Calculated properties

Crystal & Symmetry & System & Method & E$_{vac}$ − E$_{F}$ [eV] \\
\hline
V$_{4}$InC$_{2}$As(11$\bar{2}$0) surface & P$\bar{6}$m2 & thickness t = 6.0 Å & HISS & 4.1 \\
Ni$_{2}$AuAgSn$_{4}$(010) surface & C2/m & thickness t = 8.2 Å & DFT-r2SCAN & 4.6 \\
Ba$_{4}$PtP(001) surface & C2/c & thickness t = 12.7 Å & DFT-PBEsol & 2.4 \\
Ti$_{4}$GaC$_{2}$As(11$\bar{2}$0) surface & P$\bar{6}$m2 & thickness t = 6.2 Å & DFT-r2SCAN & 3.6 \\
L12 TaIr3 & Pm-3m & (311) surface, 4.7 Å film & DFT-PBEsol & 4.9 \\
Ti$_{6}$RhCu(100) surface & I4/mmm & thickness t = 8.5 Å & DFT-r2SCAN & 4.1 \\
Au$_{2}$Ag$_{3}$In$_{2}$(001) surface & C2/m & thickness t = 13.1 Å & DFT (LDA) & 4.4 \\
V$_{4}$AuAsN$_{2}$(11$\bar{2}$0) surface & P$\bar{6}$m2 & thickness t = 6.0 Å & WC & 4.1 \\
Sc$_{3}$Pd$_{2}$Zn(110) surface & P4/mmm & thickness t = 9.3 Å & DFT-r2SCAN & 3.6 \\
BaSbAs(11$\bar{2}$0) surface & P3m1 & thickness t = 14.4 Å & DFT-r2SCAN & 3.5 \\
Nb$_{3}$Ru(001) surface & Cmcm & thickness t = 9.0 Å & DFT-r2SCAN & 4.4 \\
Y$_{3}$GeTe$_{2}$(100) surface & Immm & thickness t = 4.2 Å & r²SCAN+SOC & 3.2 \\
HfNbCSn(11$\bar{2}$0) surface & P6$_{3}$mc & thickness t = 8.1 Å & r²SCAN+SOC & 3.8 \\
tantalum(IV) sulfide & - & $\mathrm{Br_{S}}$ center in a sheet, 1 out of 24 & DFT-r2SCAN & 5.3 \\
Ca$_{2}$MgCu$_{4}$(101) surface & I4/mcm & thickness t = 15.0 Å & DFT-r2SCAN & 3.4 \\
ZrIrSi & - & (100) film, ca. 13 Å thick, outermost silicon exchanged for germanium & DFT-r2SCAN & 4.7 \\